Calculated properties

According to PBE, a sheet of Hg6Si2O7 has an electron affinity of 3.61 eV.

According to PW91, a two-dimensional crystal of Cd1 F2 (+3% biaxial strain in its plane) has an electron affinity of 4.88 eV.

At the r2SCAN level, a two-dimensional crystal of In2 S1 Se1 (-1.2% biaxial strain in its plane) (remark: doubtful) shows an electron affinity of 4.28 eV.

According to HSE06, a two-dimensional crystal of O1 Pb1 has an electron affinity of 1.74 eV.

According to LDA, a sheet of BiAsSTe2 (on the lattice of BiSbSTe2) (remark: doubtful) has an electron affinity of 4.80 eV.

According to PBEsol, a two-dimensional crystal of Hg1 Se1 Sn1 Te1 (+2.25% biaxial strain in its plane) (remark: doubtful) has an electron affinity of 4.67 eV.

At the PBE level, a sheet of W2SSe3 (remark: doubtful) shows an electron affinity of 3.36 eV.

At the PBEsol level, a two-dimensional crystal of Hf1 Se4 Zr1 shows an electron affinity of 5.16 eV.

According to HSEsol, a sheet of GeSe (+2.25% biaxial strain in its plane) has an electron affinity of 4.33 eV.

At the HSE03 level, a two-dimensional crystal of Se2 Sn1 shows an electron affinity of 5.22 eV.

At the PBE+D4 level, a two-dimensional crystal of In1 Te1 (on the lattice of InSe) shows an electron affinity of 3.71 eV.

At the PBEsol level, a two-dimensional crystal of S3 Se1 W2 (+4% biaxial strain in its plane) (remark: doubtful) shows an electron affinity of 4.57 eV.

According to LDA, a two-dimensional crystal of I2 Nb1 O1 (remark: doubtful) has an electron affinity of 4.85 eV.

According to LAK, a sheet of HgZnBr4 has an electron affinity of 4.57 eV.

At the PBEsol level, a two-dimensional crystal of Bi1 Sb1 Te3 (+0.8% biaxial strain in its plane) shows an electron affinity of 4.50 eV.

At the PBE+D2 level, a sheet of MnTiCl6 (+2.4% biaxial strain in its plane) shows an electron affinity of 5.66 eV.

According to HSE06@PBE, a two-dimensional crystal of Pt1 Se2 (on the lattice of PtS2) has an electron affinity of 4.08 eV.

At the HSE06 level, a sheet of PbSiAs2 (remark: doubtful) shows an electron affinity of 3.33 eV.

At the PBE level, a two-dimensional crystal of Mo1 Se2 shows an electron affinity of 3.89 eV.

At the r2SCAN level, a two-dimensional crystal of B1 C1 Ga1 O1 (on the lattice of AlBCO) (remark: doubtful) shows an electron affinity of 4.79 eV.

At the HSE06@PBE level, a two-dimensional crystal of Hf4 Pt1 S8 Se1 Te1 (+0.75% biaxial strain in its plane) (remark: doubtful: the k-points may have missed a band edge, or a crossing of bands) shows an electron affinity of 4.73 eV.

At the PBE level, a two-dimensional crystal of Ge2 In1 S5 Sb1 (+2.4% biaxial strain in its plane) (remark: doubtful) shows an electron affinity of 5.00 eV.

According to PW91, a two-dimensional crystal of Mo1 S2 Se2 W1 (+2.25% biaxial strain in its plane) has an electron affinity of 4.33 eV.

At the LDA level, a two-dimensional crystal of Re1 S2 Se2 V1 (remark: doubtful) shows an electron affinity of 4.60 eV.

At the PBE+U level, a two-dimensional crystal of Cl1 Cr1 O1 shows an electron affinity of 5.26 eV.

At the HSE06@PBE level, a two-dimensional crystal of Mo1 S2 (+1.2% biaxial strain in its plane) shows an electron affinity of 4.10 eV.

At the rSCAN level, a two-dimensional crystal of Mo2 S1 Se3 (+1.5% biaxial strain in its plane) (remark: doubtful) shows an electron affinity of 4.58 eV.

According to r2SCAN, a two-dimensional crystal of Mg1 O8 Sn6 Zn1 (+4% biaxial strain in its plane) (remark: doubtful) has an electron affinity of 2.16 eV.

At the r2SCAN level, a sheet of GeSnS2Se2 shows an electron affinity of 5.55 eV.

At the HSE06 level, a two-dimensional crystal of Bi2 Se1 Te2 (remark: doubtful) shows an electron affinity of 4.67 eV.

At the HSE06@PBE level, a two-dimensional crystal of Cd1 Cl4 Mg1 (+0.75% biaxial strain in its plane) shows an electron affinity of 3.17 eV.

At the PBE level, a sheet of WTe2 (-1% biaxial strain in its plane) shows an electron affinity of 3.49 eV.